DFT results

Formula, Symmetry, Case, Theory, Result
trigonal CoNiCl6, No. 162, uniaxial strain ε = +3% along [0001], MS-PBEl, spin polarization near EF 99.97 %; largest on-site spin moment 0.996 μB
orthorhombic Ni2Pt7, No. 69, -, PET-OMat-S (machine-learned potential), volume 15 Å³/atom